Computed values

1. Au5CuSn6 (space group P-3m1): SevenNet-l3i5 (machine-learned potential) ΔEf -0.17 eV atom⁻¹